## the aqueous cleavage of the Si-N bond of Si(OH)3-NHSiH3 (a cluster model of silicon nitride) by HF with HCl, 3 further explicit waters, etchant at 1 mol/L, its parts already together, associative path
PBE0-D3(BJ)/SMD//B3LYP-D4 results
remark: this method missed its lab check; the change with temperature is unreliable; ωB97M-V's Si-N barriers are far below those from measured etch rates
log10 of the Eyring rate constant per bond (s⁻¹) at 80 °C and 1 M preassociated etchant: 7.4